Computed values

gaseous SiO(OH), name: hydroxooxosilicon / binary-encounter-Bethe (BEB) theory on Hartree-Fock orbitals with an ωB97M-V threshold (remark: this method missed its lab check) / maximum total electron-impact ionization cross section: 5.79 Å²
Al,Gd-codoped polar orthorhombic (Pca2_1) Hf<sub>0.5</sub>Zr<sub>0.5</sub>O<sub>2</sub> with Al on 3.12% and Gd on 3.12% of the cation sites and compensating vacancies on 1.56% of the O sites, fully relaxed, one Hf<sub>15</sub>Zr<sub>15</sub>AlGdO<sub>63</sub> SQS, uniform switching through the tetragonal P4_2/nmc structure / DFT (LDA) (remark: the same calculation in r2SCAN+rVV10 missed its lab check; real films switch at far lower fields) / ideal coercive field from the steepest point of the switching energy profile, forward: 8.9 MV/cm / E<sub>c</sub>,int from the path's maximum slope, backward direction: 8.7 MV/cm
Al(dmap)Cl2 adsorbed on Al-terminated NiAl(100), dmap: 1-dimethylamino-2-propoxide / r²SCAN+rVV10//rev-vdW-DF2 (remark: the same calculation in rev-vdW-DF2 missed its lab check on binding energies) / ΔG<sub>ads</sub> (harmonic approximation, 200 °C, 10 Pa): -1.40 eV / ΔG<sub>ads</sub> (harmonic approximation, 300 °C, 10 Pa): -1.10 eV / ΔG<sub>ads</sub> (harmonic approximation, 400 °C, 10 Pa): -0.81 eV
reaction H2O* + O* → 2 OH* on Al/Rh-terminated RhAl(110) precovered with 6.9 Al(CH3) per nm², cell cross-section 1.01 nm^2 / optB88-vdW//rev-vdW-DF2 (remark: the same calculation in rev-vdW-DF2 missed its lab check on clean surfaces' barriers; an adsorbed state may be short-lived; the surface itself rearranges; the layer rearranges into a higher form than its reference, and a lower one may exist) / activation energy E<sub>a</sub> (reference: reactants adsorbed separately): 0.56 eV
CNTi<sub>2</sub> (I4<sub>1</sub>/amd), Na diffusing by the vacancy mechanism, ordered alloy, substitutional on the Ti site, paired with a Ti vacancy / optB86b-vdW on r²SCAN geometries (remark: not checked against measurements) / solute–vacancy binding energy (positive = attractive): -0.08 eV
α-cristobalite SiO2(101) with 4.9 NH2 per nm², Cl atom (in AlCl2; bonded to Al; one of 2 alike) of the adsorbed product of the step N-H* + AlCl3 → N-AlCl2* + HCl, coverage 0.61 per nm² / r²SCAN ΔSCF on r²SCAN+rVV10 geometries (remark: its lab check passed, but had no case like this; one of several forms of this termination; the surface is metastable, as it has a lower form; the product may have lower forms) / Cl 2p3/2 binding energy (referenced to the vacuum level of the adsorbate-free surface, calibrated to one measured line): 203.37 eV
pristine Mo(110), N atom (in C3H11AlN; bonded to 3 C and Al) of reacted AlH3(NMe3) (split into C3H11AlN (on Mo) and H (on Mo)), areal coverage of 0.89 per square nanometer / r²SCAN ΔSCF on r²SCAN+rVV10 geometries (remark: not checked against measurements; other products may be lower; the hole is probably overscreened in this small cell) / core-level N 1s binding-energy shift (relative to N bonded to 3 C and Al in gaseous AlH3(NMe3), after adding the adsorbate-free surface's work function): 0.18 eV / final-state (screening) part of the N 1s shift (relative to N bonded to 3 C and Al in gaseous AlH3(NMe3), after adding the adsorbate-free surface's work function): -1.77 eV
cubic O<sub>3</sub>Y<sub>2</sub>, (Zr<sub>Y</sub>–O<sub>i</sub>) defect complex, charge 0, spin 1/2, on the Y site with 6 O at a mean 2.28 Å, about C1 symmetry, nucleus: Y with 7 O at 2.23 to 2.52 Å, 2.52 Å from the atom with the most spin / r²SCAN on HSE06 geometries (remark: this charge is never the stable one) / Voronoi atomic spin population ρ: 0.005 electrons
Ge(100)-(2×1), with one H on each dimer atom, etch step (*Ge)2(*GeH)Ge• + COF2(g) → (*Ge)2(*GeH)GeF + COF(g) (the dangling bond taking F from COF2), 1.28 nm² cell / r²SCAN+rVV10 / Ge-F distance at the transition state (a bond that the reaction forms): 2.16 Å / fluorine–carbon separation in the transition state for the bond that breaks: 1.53 angstrom / TS imag. freq. (lower limit): 542 cm-1
amorphous Ga-Zn oxide (Ga:Zn = 5:1), O atom (bonded to 3 Ga and 1 Zn; 3.96 Å from the defect) at an O vacancy holding one H (charge +1; as H on metal; the missing O was bonded to 3 Ga; nearest metals Ga at 1.9 Å, Ga at 2.0 Å, Ga at 2.3 Å, Ga at 3.4 Å and Ga at 3.4 Å) / HSE06 on r²SCAN geometries (remark: such values missed their lab check; a learned potential made the glass) / NQCC C_Q for ¹⁷O: 4.35 MHz
ML WSe<sub>2</sub>, recoil ejection of Se from the surface, kick 50° from the outward normal at a random open azimuth to the outermost Se, which has 3 Se-W bonds to the surface, 1.51 nm² cell at 0 K / PBEsol on r²SCAN geometries (remark: not checked against measurements) / rigid dissociation energy for loss of neutral Se (no atoms relaxed): 6.37 eV
zeta-Nb<sub>2</sub>O<sub>5</sub>, Zn<sub>Nb</sub> center, Δμ_Zn = 0 eV, Δμ_Nb = 0 eV, relative to the elemental phases / r²SCAN with HSE06 band edges (remark: not checked against measurements) / formation energy (charge +3, Fermi level at VBM): 6.28 eV / formation energy (charge +2, Fermi level at VBM): 6.99 eV / formation energy (charge +1, Fermi level at VBM): 7.96 eV / formation energy (charge 0, Fermi level at VBM): 9.51 eV / formation energy (charge -1, Fermi level at VBM): 11.45 eV / formation energy (charge -2, Fermi level at VBM): 12.69 eV